First-principles data

crystal  space group  case  functional  volume calculated with the PBEsol functional [Å3/atom]  PBEsol formation energy [eV per atom]  largest magnetic moment on any atom in GGA-PBEsol [μB]
Ni$_{5}$Mn  Cmmm, no. 65  compare: mixture  GGA-PBEsol  10.65  -0.039  2.96